DFT results

compound & system & method & remark & nuclear quadrupole coupling constant C$_Q$ of ⁷³Ge [MHz] \\
\hline
argutite (GeO$_2$) & N at the O position paired with N at the O position, charge +1, spin 1/2, about C1 symmetry, nucleus: Ge with 5 O at 1.87 to 1.89 Å and 1 N at 2.08 Å, 3.11 Å from the atom with the most spin & DD-PBE0 on HSE06 geometries & this charge is never the stable one; the sign means little, as η is near 1 & 19.7 \\